Task: estimate the r²SCAN result for Au₅Mn₂ [C2/m] (AFM, alternating (010) planes).
Answer: calculated density 15.28 g/cm^3 and average nearest-neighbor distance ⟨dNN⟩ 2.821 angstrom

Task: estimate the r²SCAN result for SrMg2As2O8 [P-3].
Answer: calculated density 3.379 g/cm^3, average nearest-neighbor distance ⟨dNN⟩ 1.784 angstrom, lattice constant a 5.435 angstrom, unit cell dimension c 7.954 angstrom and As-site bond length averaged over the 4 nearest neighbours 1.693 angstrom

Q: What does rVV10 give for ordered HgTe₀.₃₇₅Se₀.₆₂₅ [Cm]?
A: The calculated density is 7.849 g/cm^3, the average nearest-neighbor distance ⟨dNN⟩ is 2.685 angstrom, the lattice constant a is 14.43 angstrom, the lattice parameter b is 9.289 angstrom, the unit cell dimension c is 8.982 angstrom and the angle β between the conventional lattice vectors a and c is 123.1 degrees.

Q: What does r²SCAN give for GeO₈SiTi₂ [I-4]?
A: The calculated density is 4.887 g/cm^3, the average nearest-neighbor distance ⟨dNN⟩ is 1.761 angstrom, the lattice constant a is 4.637 angstrom, the unit cell dimension c is 10.25 angstrom and the Ti-site bond length averaged over the 8 nearest neighbours is 2.107 angstrom.